Calculated properties

| crystal | system | method | remark | result |
|---|---|---|---|---|
| the aqueous cleavage of the Sn-O bond of Sn(OH)3-OSn(OH)3 (a cluster model of SnO2) by F⁻ | 2 further explicit waters, etchant at 1 mol/L, a path on which the metal first binds the new group | ωB97M-V/C-PCM//B3LYP-D4 | this method missed its lab check; the metal has fewer neighbors than in many solids, so may react far more easily than its film; the metal may hold too few waters; ωB97M-V's barriers on metals are below measured ones; forms with a further bridge, which can be much lower, were left out | largest free energy barrier at 25 °C measured from the reactants or any preceding minimum 48.9 kJ mol⁻¹; log10(k_Eyring/s⁻¹) per bond at 25 °C with 1 mol/L etchant 4.2 |
| oxidation of the Si–Ge bond in the SiGe cluster model SiH₂(OH)-GeH₃ by HO₂⁻ in water | 3 further explicit waters, etchant at 1 mol/L, multistep oxidation | DLPNO-CCSD(T)/CBS//B3LYP-D4 plus ωB97M-V/SMD solvation | this method missed its lab check; ωB97M-V's barriers for Ge and SiGe are far above those from measured etch rates | largest free energy barrier at 25 °C measured from the reactants or any preceding minimum 38.6 kJ mol⁻¹; log10(k_Eyring/s⁻¹) per bond at 25 °C with 1 mol/L etchant 6.0 |
| aqueous-phase hydrolysis of the Si-C linkage by H₃O⁺ in the Si(CH₃)₃-CH₃ cluster representing a low-κ organosilicate dielectric | 3 further explicit waters, etchant at 1 mol/L, dissociative path | ωB97M-V/SMD//B3LYP-D4 | this method missed its lab check; probably too high, as the hydronium must stay beside the bond | largest free energy barrier at 25 °C measured from the reactants or any preceding minimum 155.8 kJ mol⁻¹; log10(k_Eyring/s⁻¹) per bond at 25 °C with 1 mol/L etchant -14.5; Eyring log(k2/M⁻¹ s⁻¹) per bond at 25 °C and infinite dilution -14.5 |
| Si–N bond cleavage by HF together with H₃O⁺ in the silicon nitride cluster model Si(NHSiH₃)(NH₂)₂-NHSiH₃ in aqueous solution | 3 further explicit waters, etchant at 1 mol/L, its parts already together, associative path | r2SCAN-D4/SMD//B3LYP-D4 | this method missed its lab check; probably overstates the barrier, as another protonated group would leave first; ωB97M-V's Si-N barriers are far below those from measured etch rates | largest free energy barrier at 25 °C measured from the reactants or any preceding minimum 49.6 kJ mol⁻¹; base-10 logarithm of the per-bond Eyring rate in s⁻¹ at 25 °C and a pre-associated etchant concentration of 1 mol L⁻¹ 4.1 |
| Si-H oxidation of Si(OH)F₂-H by CH3COOOH(aq) | 3 further explicit waters, etchant at 1 mol/L, multistep oxidation | LC-ωPBE-D3(BJ)/SMD//B3LYP-D4 | this method missed its lab check | largest free energy barrier at 25 °C measured from the reactants or any preceding minimum 101.8 kJ mol⁻¹; log10(k_Eyring/s⁻¹) per bond at 25 °C with 1 mol/L etchant -5.0 |
| the aqueous cleavage of the Si-C bond of SiF3-CH3 (a cluster model of a low-k organosilicate) by F⁻ | 3 further explicit waters, etchant at 1 mol/L, associative path | ωB97M-V/SMD//B3LYP-D4 | this method missed its lab check | ΔG‡(25 °C, largest rise from reactants or any earlier minimum, incl. off-path) 126.2 kJ mol⁻¹; log10(k_Eyring/s⁻¹) per bond at 25 °C with 1 mol/L etchant -9.3; Eyring log(k2/M⁻¹ s⁻¹) per bond at 25 °C and infinite dilution -8.7 |
| aqueous cleavage of the Si-O bond of Si(OH)2-O in the ring Si(OH)2O(SiH2O)2 (a cluster model of strained SiO2) by water (helped by H3PO4) | 3 further explicit waters, etchant at 1 mol/L, associative path | PBE0-D3(BJ)/SMD//B3LYP-D4 | this method missed its lab check | largest free energy barrier at 25 °C measured from the reactants or any preceding minimum 73.7 kJ mol⁻¹; log10(k_Eyring/s⁻¹) per bond at 25 °C with 1 mol/L etchant -0.1 |
| Si–O bond cleavage in Si(OSiH₃)₂(OH)-OH (a cluster model of SiO₂) by H₃PO₄ in aqueous solution | 3 further explicit waters, etchant at 1 mol/L, associative path | ωB97M-V/SMD//B3LYP-D4 | this method missed its lab check | largest free energy barrier at 25 °C measured from the reactants or any preceding minimum 61.2 kJ mol⁻¹; log10(k_Eyring/s⁻¹) per bond at 25 °C with 1 mol/L etchant 2.1; Eyring log(k2/M⁻¹ s⁻¹) per bond at 25 °C and infinite dilution 2.1 |